Nb6W5Ni in Immm by r2SCAN-L -> N(E) within ~0.4 eV of EF 0.761 states/eV per atom
NaSr2Fe2N3 in Cc, on the lattice of NaBa2Fe2N3 by GGA-PBEsol -> largest local magnetic moment (spin contribution) 2.066 μ_B
ZrGeO4 in R-3m by LAK -> calculated minimum direct energy gap 2.422 eV
ZrPdHg2 in P4/mmm by GGA-PBEsol -> N(E) within ~0.2 eV of EF 0.922 states/eV per atom
SnCdTeSe in P4/mmm by HSE (remark: doubtful: it includes the strain energy of another functional's geometry) -> formation energy -0.36 eV per atom
Cu4Cd2HfSnS8 in Amm2, -0.8% uniaxial strain along [100] by HSE -> a 7.896 angstrom, cell length b 7.958 angstrom, c 10.91 angstrom, density ρ 5.002 g/cm³, mean NN distance 2.375 angstrom, shortest Hf–X distance (X in the first shell) 2.393 angstrom
CrFe2Rh in I4/mmm by TASK -> net magnetic moment μ 2.31 μB per atom
MnCl3 in R-3 by r2SCAN+rVV10 -> largest local magnetic moment (spin contribution) 3.883 μ_B
SrCdO2 in P4/mmm by r²SCAN -> elastic stiffness c33 218.3 GPa, elastic stiffness c44 56.05 GPa, polycrystalline Poisson's ratio ν (Hill average) 0.273, longitudinal sound velocity vl (polycrystalline) 5.526 km s⁻¹, vt (polycrystal) 3.090 km s⁻¹, Debye temperature from elastic wave velocities 413.5 K
FePt2Cd in P4/mmm by DFT-LDA -> net magnetic moment μ 0.85 μB per atom
Ru7IrNi2 in P3m1 by HSE -> N(E) within ~0.2 eV of EF 0.669 states/eV per atom
half-Heusler NiMnSb, +0.75% biaxial strain in the (001) plane by WC -> net magnetic moment μ 1.33 μB per atom; vs experiment: unstrained NiMnSb (C1b, F-43m): saturation moment per atom = 1.28 μB
IrMn in P4/mmm, +1.5% biaxial strain in the (001) plane, other dimensions held by HSE -> calculated Eg 0.00 eV
KMg2F5 in Immm, on the lattice of KCd2F5 by r²SCAN -> effective mass of electrons 0.53 mₑ
BaPbTe2 in P4/mmm by PET-OMAD-S (machine-learned potential) -> Voigt–Reuss–Hill shear modulus 16.56 GPa, Hill Young's modulus EH 43.28 GPa, elastic stiffness c11 60.55 GPa, elastic stiffness c12 41.36 GPa, elastic stiffness c13 9.96 GPa, elastic stiffness c33 91.74 GPa
VNi5As in P4/mmm by DFT-LDA -> elastic stiffness c13 188.8 GPa, elastic stiffness c33 265.2 GPa, elastic stiffness c44 80.53 GPa, largest local magnetic moment (spin contribution) 0.282 μ_B, polycrystalline Poisson's ratio ν (Hill average) 0.362, longitudinal sound velocity vl (polycrystalline) 5.910 km s⁻¹
SnPbGe4Si10 in Amm2, -0.75% biaxial strain in the (010) plane by PET-OMAD-S (machine-learned potential) -> E_strained − E_unstrained 1.256 meV atom⁻¹, average in-plane stress (tensile positive) -1.143 GPa
In6AlGaAs8 in Amm2 by MACE-MPA-0 (machine-learned potential) -> frequency of the lowest Γ-point optical mode (negative values denote imaginary frequencies) 43.38 cm⁻¹
NbCo6Ni5 in Cmmm by r²SCAN (remark: doubtful) -> formation energy 0.11 eV per atom
In2AlN3 in I4/mmm by DFT-LDA -> volume 11.2 Å^3/atom
ScIn2Ga2N5 in Imm2 by r²SCAN -> calculated Eg 1.10 eV
CaMg2S3 in C2/m by HSE -> calculated Eg 4.17 eV
LiMgPt3Si in R3m by GGA-PBEsol -> N(E) within ~0.2 eV of EF 0.314 states/eV per atom
Cd3Hg2SSe4 in R3m, +2% uniaxial strain along [0001] by GGA-PBEsol -> E_strained − E_unstrained 1.951 meV atom⁻¹, σ (uniaxial, tension positive) 1.195 GPa